First-principles data

1. Ga1 N1 O1 Zn1 (Pca21), point defect Ge_Ga, substitution level 1/8: SOGGA (remark: doubtful: it includes the strain energy of another functional's geometry) substitutional energy 1.20 eV
2. eulytite (bismuth orthosilicate): DFT (r2SCAN) enthalpy of formation -2.21 eV per atom
3. Ba3CaS4 (Cmmm): PET-OMat-S (machine-learned potential) elastic Debye temperature θD 272.1 K
4. Br1 F6 Hg1 P1 (P1), sheet, layer count 2: GLLB-SC (remark: doubtful) harmonic mean of the directional hole effective masses 0.890 m_0
5. Ag2 Al7 La3 (R-3m), neutral point defect V_La (20-fold site), 48-atom supercell, referenced to the pure elements: AM05 (remark: doubtful: it includes the strain energy of another functional's geometry) energy of formation 3.61 eV
6. Hf3 N8 Sc4 Zr1 (R-3m), neutral point defect Zr_Hf, 32-atom supercell, referenced to the pure elements: hybrid DFT (HSE06) (remark: doubtful: it includes the strain energy of another functional's geometry) energy of formation -0.03 eV
7. Pt4Pd3 (Immm), (010) surface, 7.8 Å film: MACE-MPA-0 (machine-learned potential) surface energy 1.84 J m-2
8. In1 Pt5, (010) film, ca. 12 Å thick, outermost platinum exchanged for silver: DFT (PBEsol) ⟨dNN⟩ 2.792 Å, geometric thickness (center to center of the outermost atoms) 10.15 Å, dNN between a substituted site and the rest of the film 2.828 Å
9. Cl2 Hf1 S2 (C2/m), sheet, 1 layer thick: MS2 ionization energy 6.37 eV
10. As2 Ni3 Sb2 (P21/c): DFT (PBEsol) (remark: without LO-TO splitting) ω_max(Γ) 264 cm-1
11. La2Au3GaAl4 (P-4m2), neutral Al vacancy (site 3 of 3), 30-atom cell: DFT (r2SCAN) mean outward relaxation of the nearest neighbours around the defect -0.193 Å, greatest distance moved by any host atom 0.468 Å
12. Pd7 Rh1 (Fm-3m): AM05 DOS near EF (about ±0.4 eV) 1.750 states/eV per atom
13. KBa2TlI6 (R3), Cs substituting for Ba (site 1 of 2), 1 in 8: r2SCAN+D4 (remark: doubtful: it includes the strain energy of another functional's geometry) substitutional energy 3.23 eV
14. Ti9VSi6 (P312): DFT (PBEsol) DOS near EF (about ±0.4 eV) 0.693 states/eV per atom
15. Ca1 Cu1 Sb1 (P63/mmc), point defect Bi_Ca, substitution level 1/8: DFT (PBEsol) DOS near EF (about ±0.4 eV) 0.254 states/eV per atom
16. I3 Mn1 Rb1 (P-1), point defect Br_I (4-fold site), substitution level 1/18: DFT-LDA net spin magnetization integrated over the cell 0.000 Bohr magnetons, maximum atom-resolved spin moment 4.462 Bohr magnetons
17. ZrPd7As2 (I4/mmm), Ta substituting for Zr, 1 in 5: DFT (PBEsol) DOS near EF (about ±0.4 eV) 0.438 states/eV per atom
18. TaAlB (Cmcm), (100) surface, 8.2 Å film: DFT (PBEsol) theoretical band gap Eg 0.00 eV
19. Ta3W2Al6 (Cmmm): DFT (PBEsol) theoretical band gap Eg 0.00 eV
20. BaZnAlSi2 (I-4m2), Co substituting for Si, 10% Co: DFT (PBEsol) DOS near EF (about ±0.4 eV) 0.345 states/eV per atom
21. LuSc3C2F4 (Cm): RS-DDH theoretical band gap Eg 2.06 eV
22. Cu1 Ni4 (I4/m): PET-OMat-S (machine-learned potential) cell volume per atom 10.9 Å^3/atom
23. ScHfIrCu (F-43m), (110) surface, 11.4 Å film: r2SCAN+D3(BJ) work function φ 3.89 eV
24. BaAgCuSb2 (P4/nmm), (100) surface, 9.4 Å film: DFT (r2SCAN) surface energy 0.65 J m-2
25. Bi4 Ge1 Se7 (P-3m1), point defect Zn_Bi (site 2 of 2), substitution level 1/12: vdW-DF2 (remark: doubtful: it includes the strain energy of another functional's geometry) substitutional energy 0.51 eV
26. ordered Be2Hf0.5Zr0.5 (C2/m): hybrid DFT (HSE06) cell volume per atom 13.3 Å^3/atom
27. Ag1 Au1 In5 Ni5 (Cm): DFT (r2SCAN) DOS near EF (about ±0.4 eV) 0.465 states/eV per atom
28. As1 Ga4 N1 P2 (P3m1), (11-20)-oriented surface, film 9.3 angstroms in thickness: DFT (r2SCAN) (remark: doubtful: the reference from which the result counts may be unsound) surface energy 0.31 J m-2
29. IrRh2In4, (10-11) film, about 8 Å thick (on the ordered crystal's own axes): hybrid DFT (HSE06) theoretical band gap Eg 0.00 eV
30. protactinium tetrachloride (I41/amd): PBEsol+SOC (remark: doubtful) maximum atom-resolved spin moment 0.493 Bohr magnetons, largest magnitude of the atomic orbital moment μL 1.053 Bohr magnetons
31. magnesium germanium phosphide (I-42d), point defect Ir_Mg, substitution level 1/10: hybrid DFT (HSE06) theoretical largest eigenvalue gap in the neighborhood of the Fermi level 0.968 eV, theoretical energy of the lowest unoccupied state relative to the highest occupied state 0.000 eV [measured: undoped MgGeP2 (sphalerite, F-43m): band gap 2.0 eV]
32. Hg4 Se3 Te3 Zn2 (P3m1): BLYP theoretical energy of the lowest unoccupied state relative to the highest occupied state 0.000 eV